Within HSE06, the (110) surface of TiSnS2Se2 [Imm2] (15.3 Å film) (remark: doubtful: this k-mesh is coarse for a metal) is found to have an electron affinity χ of 5.5 eV. A neutral Al vacancy defect in Sr2HfAlO6 [Fm-3m] (40-atom cell, chemical potentials of the pure elements) was studied in PET-OMAD-S (machine-learned potential), where its E_form equals 13.7 eV. A two-dimensional (2D) nanosheet of MnGeTe3 [R-3] (1L) was studied in LDA, where its electron work function equals 5.2 eV. Within HSE06, Ti2Ru3Ga(110) surface [P4/mmm] (8.6 Å slab) is found to have an electron work function of 4.5 eV. A neutral Ca-on-Pt antisite defect (next to 3 Ca, 2 Ga and 4 Sn) in Ca2Pt2GaSn3 [Cm] (supercell size: 32 atoms) was studied in HSE06, where its density of electronic states g(E) within roughly 0.4 eV on either side of the Fermi level equals 0.308 states/eV per atom. The (100) surface of MgSn2 [C2/m] (9.5 Å film) was studied in MS0, where its density of electronic states g(E) within roughly 0.2 eV on either side of the Fermi level equals 0.461 states/eV per atom. Within PBEsol, a neutral O interstitial in Ca2Ag3Ga4Al [P-4m2] (30-atom cell, from the pure elements) is found to have an E_form of -3.1 eV. Within HSE03, NaCrSe2(11-20) surface [R3m] (9.3 Å slab) is found to have a net spin moment of 0.8 μ_B/atom. I incorporated on the Te sublattice (site 3 of 4) in Mo3VS4Te4 [Pm] (1 in every 8 substituted) was studied in PET-OMAD-S (machine-learned potential) (remark: doubtful: it includes the strain energy of another functional's geometry), where its energy of substitution equals 0.7 eV. Within PBEsol, RbKSrCr2O8 [R3m] is found to have an electron band mass of 2.70 m₀. Within LDA, N incorporated on the S sublattice (site 2 of 6) in Mo3SnS6Se2 [P3m1] (1 in every 18 substituted) is found to have a density of electronic states g(E) within roughly 0.4 eV on either side of the Fermi level of 0.128 states/eV per atom. Within HSE06, a neutral Al-on-Ca antisite defect in Ca2PdAl3 [R-3m] (24-atom cell, chemical potentials of the pure elements) (remark: doubtful: it includes the strain energy of another functional's geometry) is found to have an E_form of 1.2 eV.